1. Cd4Te3Se (Pmm2, #25), In replacing Cd, at (0, 0, 0), Wyckoff 1a: HSE06 (1+/0) level relative to the valence band maximum 1.38 eV, (1+/0) level's depth below the conduction band minimum 0.01 eV
2. yavapaiite-type BaGe(PO4)2 (C2/m), Sb on Ge's site: HSE06 (1+/1−) level relative to the valence band maximum 3.84 eV, (1+/1−) level's depth below the conduction band minimum 2.70 eV
3. Cd3O2S (Cc), N on O's site, site 4a at 0.41 0.26 0.64: HSE06 (remark: further charges may be stable) (1+/0) level relative to the valence band maximum 0.03 eV, (1+/0) level's depth below the conduction band minimum 1.11 eV
4. Na6MgS4 (P6_3mc, #186), missing S atom, 2b position, fractional coordinates 1/3, 2/3, 0.06: DD-RSH-CAM (remark: further charges may be stable) (2+/1+) level relative to the valence band maximum 2.74 eV, (2+/1+) level's depth below the conduction band minimum 2.12 eV, (1+/0) level relative to the valence band maximum 3.45 eV, (1+/0) level's depth below the conduction band minimum 1.40 eV
5. BaCO3 (Pmmn), N on O's site, site 4e at 0.25 0.55 0.63: r2SCAN with HSE06 band edges (1+/0) level relative to the valence band maximum 0.46 eV, (1+/0) level's depth below the conduction band minimum 6.02 eV, (0/1−) level relative to the valence band maximum 2.82 eV, (0/1−) level's depth below the conduction band minimum 3.65 eV
6. Ga2S3 (Imm2), Ga on S's site, site 4d at 0 0.33 0.24: r2SCAN with HSE06 band edges (remark: further charges may be stable) (1+/1−) level relative to the valence band maximum 1.03 eV, (1+/1−) level's depth below the conduction band minimum 1.55 eV, (1−/2−) level relative to the valence band maximum 2.52 eV, (1−/2−) level's depth below the conduction band minimum 0.06 eV
7. Au3SbS3 (R3c, #161), missing S atom: DD-RSH-CAM (remark: further charges may be stable) (2+/0) level relative to the valence band maximum 0.35 eV, (2+/0) level's depth below the conduction band minimum 1.74 eV, (0/2−) level relative to the valence band maximum 1.74 eV, (0/2−) level's depth below the conduction band minimum 0.34 eV
8. β-indium monoselenide, F replacing Se: DD-RSH-CAM (remark: further charges may be stable) (1+/1−) level relative to the valence band maximum 1.10 eV, (1+/1−) level's depth below the conduction band minimum 0.44 eV
9. CdGaSbSe (R3m, #160), missing Se atom: HSE06 (2+/0) level relative to the valence band maximum 0.24 eV, (2+/0) level's depth below the conduction band minimum 0.73 eV
10. Ag2CdSnSe2S2 (Fmm2, #42), missing Ag atom: HSE06 (0/1−) level relative to the valence band maximum 0.05 eV, (0/1−) level's depth below the conduction band minimum 0.86 eV
11. Ca5ZnO6 (C2/m, #12), Ca interstitial: DD-RSH-CAM (remark: further charges may be stable) (2+/1+) level relative to the valence band maximum 5.54 eV, (2+/1+) level's depth below the conduction band minimum 1.03 eV
12. rhombohedral barium titanate, missing Ti atom: HSE06 (2+/1+) level relative to the valence band maximum 0.48 eV, (2+/1+) level's depth below the conduction band minimum 3.73 eV
13. KCuZrSe3 (Cmcm, #63), Al replacing Zr: r2SCAN with HSE06 band edges (0/1−) level relative to the valence band maximum 0.00 eV, (0/1−) level's depth below the conduction band minimum 1.01 eV
14. MgZnTe2 (P-4m2, #115), Zn antisite on the Te site: r2SCAN+rVV10 with HSE06 band edges (1−/2−) level relative to the valence band maximum 2.38 eV, (1−/2−) level's depth below the conduction band minimum 0.17 eV
15. Li2HfO3 (C2/c), Hf on Li's site, site 4e at 0 0.24 0.25: r2SCAN with HSE06 band edges (remark: further charges may be stable) (3+/1+) level relative to the valence band maximum 4.94 eV, (3+/1+) level's depth below the conduction band minimum 1.07 eV
16. K3(CO3)F (R-3c, #167), F antisite on the O site: HSE06 (1+/0) level relative to the valence band maximum 3.08 eV, (1+/0) level's depth below the conduction band minimum 2.79 eV, (0/1−) level relative to the valence band maximum 3.63 eV, (0/1−) level's depth below the conduction band minimum 2.24 eV